Calculated properties

Q: What does PBEsol give for Mo13Nb3 (space group Amm2) ((001) in-plane biaxial strain of -1.6%)?
A: The electronic density of states near the Fermi level (within about 0.4 eV) is 0.556 states/eV per atom, the strain energy is 10.10 meV atom⁻¹ and the mean in-plane stress (negative in compression) is -6.695 GPa.

Q: What does r²SCAN give for paramontroseite O2V (+1% [001] uniaxial strain)?
A: The electronic density of states near the Fermi level (within about 0.4 eV) is 0.417 states/eV per atom, the spin polarization near EF is 99.94 %, the largest local magnetic moment (spin contribution) is 0.848 μ_B, the strain energy is 0.302 meV atom⁻¹ and the longitudinal stress in uniaxial tension (+) or compression (−) is 0.873 GPa.

Task: estimate the rev-vdW-DF2 result for GeMnO2 (space group Cmc21) ((010) in-plane biaxial strain of +1%) (remark: doubtful).
Answer: reciprocal of the direction-averaged inverse hole effective mass 1.736 m_0

Q: What does rev-vdW-DF2 give for As2Bi4Se3 (space group P-3m1) ([1-100] axis strained by +1.5%, remaining dimensions unchanged)?
A: The strain energy is 1.859 meV atom⁻¹ and the longitudinal stress in uniaxial tension (+) or compression (−) is 1.422 GPa.

Task: estimate the PBEsol result for NiW (space group Pm-3m) (remark: without LO-TO splitting).
Answer: highest phonon wavenumber at q = 0 (without LO–TO splitting) 72 cm⁻¹

Q: What does BLYP give for Ba2BiO9ScSn2 (space group Cmmm) (remark: doubtful: it includes the strain energy of another functional's geometry)?
A: The E_form is -2.17 eV atom⁻¹.

Q: What does WC give for Ir8Ni3 (space group C2/m)?
A: The calculated band gap is 0.00 eV.

Task: estimate the PET-MAD-S 1.6 (machine-learned potential) result for CGeSi8 (space group R3m) (remark: without LO-TO splitting).
Answer: highest phonon wavenumber at q = 0 (without LO–TO splitting) 754 cm⁻¹

Q: What does HSEsol give for SSnTe (space group F-43m) (constrained to the ReSTe lattice)?
A: The calculated band gap is 0.00 eV.

Q: What does r²SCAN give for CrTaW5 (space group Fmm2)?
A: The E_form is 0.06 eV atom⁻¹.

Task: estimate the r²SCAN result for Ru6Si5Ti (space group Cmmm) (+0.5% [010] uniaxial strain).
Answer: maximum distance from Ru to its first-shell neighbors 3.030 Å and mean lateral strain ε_lat -0.154 %

Task: estimate the MS-PBEl result for C17H15NO4 (space group P1) (remark: doubtful: it includes the strain energy of another functional's geometry).
Answer: E_form -0.12 eV atom⁻¹

Task: estimate the PBEsol result for AgMnZr2 (space group P4/mmm) (P = 7.5 GPa).
Answer: volume per atom 16.7 A^3/atom

Q: What does rVV10 give for Ge2H6O2Se (space group Cmcm)?
A: The reciprocal of the direction-averaged inverse hole effective mass is 2.142 m_0, the modulus of rigidity (Hill average) is 4.04 GPa, the aggregate Young's modulus Y (VRH) is 10.97 GPa and the Poisson's ratio (Voigt–Reuss–Hill average) is 0.356.

Task: estimate the r²SCAN result for KLaZrSnO6 (space group I-4) (+2% biaxial strain in the (110) plane).
Answer: reciprocal of the direction-averaged inverse hole effective mass 1.709 m_0 and mean in-plane stress (negative in compression) 6.392 GPa

Task: estimate the r²SCAN result for AlNdSi2 (space group P-3m1).
Answer: volume per atom 20.8 A^3/atom